Simulation summary

1. monoclinic C10H8O6Zn(010) surface (space group #15), outermost layer 2 H, subsurface 2 O: r²SCAN+rVV10 Δz of surface H (positive away from the slab center) -0.08 Å
2. triclinic Ag3SbF12(110) surface (space group #2), outermost layer F, subsurface F and 2 F: DFT-r2SCAN surface energy 0.2 J m-2
3. Sr0.25Ca0.75MoO4 (space group #88), random-alloy phase: DFT-HSE06 bandgap calculated with spin–orbit coupling (SOC) 4.97 eV, calculated bowing parameter b of the energy gap 0.02 eV
4. BaPtSn3 (space group I4mm), (101) surface, ending in half a plane of Ba over Sn and Pt and, on the other side, ending in half a plane of Ba over Sn and Sn: DFT-r2SCAN γ_avg 0.71 J m-2, average of the principal surface stresses (mean of both faces, tension positive) 1.2 N/m
5. PrBO3 (space group Pnma), F on O's site, site 4c at 0.1 0.25 0.57, in the growth that favours it most: r²SCAN with HSE06 band edges charge-state +1 formation energy (E_F at the VB maximum) -2.65 eV, charge-state 0 formation energy (E_F at the VB maximum) 2.42 eV, charge-state -1 formation energy (E_F at the VB maximum) 6.49 eV
6. monoclinic SrMgP3O2N5 (space group #14), aluminum replacing magnesium: DD-RSH-CAM (remark: further charges may be stable) transition level (+/-) above E_v 5.80 eV, transition level (+/-) below E_c 1.14 eV
7. Ruddlesden–Popper Sr3Ti2O7, vanadium replacing titanium: DFT-HSE06 PL band width W(300 K) for hole capture by the 0 state 0.71 eV
8. CeRhSi3 (space group I4mm), (101) surface, ending in Ce over Si: DFT-r2SCAN E_vac − E_F 2.1 eV
9. tetragonal ThOSe (space group #129), nitrogen replacing selenium: DFT-HSE06 donor level (+/0) above E_v 0.38 eV, donor ionization energy (+/0) 1.23 eV, acceptor ionization energy (0/-) 0.55 eV, acceptor level (0/-) below E_c 1.06 eV
10. tetragonal Ca5Ag3(101) surface (space group #140), outermost layer a half-occupied layer of Ca, subsurface Ca and Ag: DFT-r2SCAN surface energy 0.7 J m-2
11. Ba3TiS5 (space group I4/mcm), interstitial Ti: r²SCAN+rVV10 with HSE06 band edges (remark: further charges may be stable) PL band width W(300 K) for hole capture by the +1 state 0.36 eV
12. monoclinic Ba7Ir6O19 (space group #12), neutral vacant iridium site, Wyckoff 4i, x = 0.32, y = 0, z = 0.23, iridium-rich growth: DFT-r2SCAN formation enthalpy 0.6 eV
13. cubic ScFe4Al(111) surface (space group #216), outermost layer Sc, subsurface 3 Fe: DFT-r2SCAN E_vac − E_F 2.5 eV
14. Zn3WN4 (space group Pmn21), N on Zn's site, site 4b at 0.25 0.33 0.5: DFT-HSE06 triple donor level (3+/2+) above E_v 0.81 eV, triple donor level (3+/2+) below E_c 3.03 eV, double donor level (2+/+) above E_v 0.84 eV, double donor level (2+/+) below E_c 3.00 eV, donor level (+/0) above E_v 1.49 eV, donor ionization energy (+/0) 2.35 eV
15. NiAs-type CoSe (space group P63/mmc), (10-10) surface, ending in Se over 2 Co: DFT-r2SCAN mean of the two principal surface stresses (tension positive) 2.2 N/m
16. cubic Pb2MgWO6(100) surface (space group #225), outermost layer a half-occupied layer of Pb2O2, subsurface MgWO4, from the bulk band edges: DFT-HSE06 ionization potential 6.2 eV